Calculated properties

Formula & Case & Method & Remark & Result \\
\hline
the reaction acac* + CH3CH2OH* → Hacac* + CH3CH2O* on Ir(111) & Hacac: acetylacetone (enol), acac: acetylacetonate & harmonic transition-state theory on rev-vdW-DF2 & this method missed its lab check on barriers; the saddle is only one stage's, and another may be higher; DFT didn't follow the whole path & log₁₀(k$_1$/s⁻¹), forward step, per site with θ = 1 for each adsorbed reactant, T = 200 °C 10.3; log₁₀(k$_1$/s⁻¹), forward step, per site with θ = 1 for each adsorbed reactant, T = 300 °C 10.8; log₁₀(k$_1$/s⁻¹), forward step, per site with θ = 1 for each adsorbed reactant, T = 400 °C 11.1 \\
the reaction Ti(CH3NCH2)(N(CH3)2)2(Cp)* → Ti(N(CH3)2)2(Cp)* + CH3NCH2* on Al-terminated Al3Ti(110) & - & harmonic transition-state theory on RPBE//rev-vdW-DF2 & - & 200 °C forward rate constant, log10(k/s⁻¹) 6.4; 300 °C forward rate constant, log10(k/s⁻¹) 7.4; 400 °C forward rate constant, log10(k/s⁻¹) 8.1; log10 of the reverse rate coefficient in s⁻¹ per surface site at 300 °C, for unit coverages of the reacting species -0.6 \\